Calculated properties

Cu3SbSe4 (I-42m), Mg substituting for Sb, 1 in 4 / HSE12 / near-Fermi-level density of states (DOS, window half-width ≈ 0.4 eV): 0.305 states/eV per atom
SrScPt2In (I-4m2), Cd substituting for In, 1 in 5 / r2SCAN+SOC / near-Fermi-level density of states (DOS, window half-width ≈ 0.4 eV): 0.581 states/eV per atom
AgCu$_2$Zn$_3$ (P4/mmm, tetragonal), v$_{Cu}^{×}$ center, 24-atom supercell / r2SCAN+rVV10 / near-Fermi-level density of states (DOS, window half-width ≈ 0.4 eV): 0.249 states/eV per atom
Sc$_5$As$_4$Se (I4/m, tetragonal) / r2SCAN+D3(BJ)-ATM / formation enthalpy: -1.7 eV per atom
HfTi2B4 (Immm), Nb substituting for Ti, 1 in 10 / rVV10 (remark: doubtful: it includes the strain energy of another functional's geometry) / ΔE$_{sub}$: 0.0 eV
Cu$_5$In (Cmmm, orthorhombic), Ni$_{Cu}$ center (site 1 of 3), 1 out of 30 / DFT-HSE06 / ΔE$_{sub}$: 0.0 eV
Pt$_2$In$_3$ (P$\bar{3}$m1, trigonal), Ni$_{In}$ center (11-fold site), 1 out of 18 / DFT-r2SCAN / unit cell dimension a: 4.552 Å / unit-cell edge length c: 5.524 Å / mean dopant–neighbour distance over the 11 closest atoms: 2.921 Å / relative change in volume per atom: -1.448 %
Mo2C (Pnnm), (010) surface, 13.0 Å film / DFT-HSE06 / theoretical electronic band gap: 0.0 eV; vs experiment: bulk Mo2C (phase not stated): band gap = 0 eV (a metal, no gap)
Nb$_4$VC$_2$N$_3$ (P3m1, trigonal), Va$_{C}^{×}$ center (next to 3 Nb and 3 V), 40-atom supercell / DFT-PBEsol / near-Fermi-level density of states (DOS, window half-width ≈ 0.4 eV): 0.459 states/eV per atom
AuAl (I4/mcm, tetragonal) / PBEsol+D3(BJ) / theoretical electronic band gap: 0.0 eV; vs experiment: AuAl (monoclinic B31, P21/m): band gap = 0 eV (metallic, no gap)
TaW$_2$Mo (Fm$\bar{3}$m, cubic), (1 1 0) surface plane, 4.5 Å thick film / r2SCAN+SOC / surface formation energy: 3.2 J/m2
Rb$_2$AgCrCl$_6$ (Fm$\bar{3}$m, cubic), Rb$_{Ag}^{×}$ center, 40-atom supercell, elemental reference states / DFT-r2SCAN / formation energy E$_f$: -2.2 eV